DFT results

Al9BaFe2 (P6/mmm), (21-30) slab by r2SCAN -> surface formation energy 1.37 J m⁻²